Computed values

r²SCAN predicts that Mo2CoPt (Pmmm) has a zz component of the Co electric-field-gradient tensor in its principal axis system of -0.95 ×10²¹ V/m², a Co quadrupolar asymmetry parameter ηQ of 1, a zz component of the Pt electric-field-gradient tensor in its principal axis system of 5.41 ×10²¹ V/m² and a Pt quadrupolar asymmetry parameter ηQ of 0.63.

r²SCAN predicts that Au2Ca8Pt3 (Cmmm) has a zz component of the Au electric-field-gradient tensor in its principal axis system of -6.80 ×10²¹ V/m², an Au quadrupolar asymmetry parameter ηQ of 0.03, an absolute value of the nuclear quadrupole coupling constant of gold of 90.0 MHz and a highest pure quadrupole resonance frequency of gold of 45.0 MHz.

r²SCAN gives CuPtZn2 (I4/mmm) a zz component of the Pt electric-field-gradient tensor in its principal axis system of 1.82 ×10²¹ V/m² and a Pt quadrupolar asymmetry parameter ηQ of 0.00.

r²SCAN gives Ta3NbOs2 (Cmmm) a zz component of the Os electric-field-gradient tensor in its principal axis system of 16.5 ×10²¹ V/m² and an Os quadrupolar asymmetry parameter ηQ of 0.06.

r2SCAN+rVV10 predicts that NaAuBr4·2H2O (Pnma) has a zz component of the Au electric-field-gradient tensor in its principal axis system of -2.07 ×10²¹ V/m² and an Au quadrupolar asymmetry parameter ηQ of 0.40.

r2SCAN+rVV10 gives CdHgTe2 (Pbcn) a zz component of the Hg electric-field-gradient tensor in its principal axis system of -62.2 ×10²¹ V/m², a Hg quadrupolar asymmetry parameter ηQ of 0.10, an absolute value of the nuclear quadrupole coupling constant of mercury of 582 MHz and a highest pure quadrupole resonance frequency of mercury of 292 MHz.

r²SCAN gives Ir2MnNi (I4/mmm) a zz component of the Ir electric-field-gradient tensor in its principal axis system of 8.13 ×10²¹ V/m², an Ir quadrupolar asymmetry parameter ηQ of 0.00, an absolute value of the nuclear quadrupole coupling constant of iridium of 160 MHz and a highest pure quadrupole resonance frequency of iridium of 80.2 MHz.

r²SCAN predicts that AgPt2Sc2 (P4/mbm) has a zz component of the Pt electric-field-gradient tensor in its principal axis system of 14.8 ×10²¹ V/m² and a Pt quadrupolar asymmetry parameter ηQ of 0.02.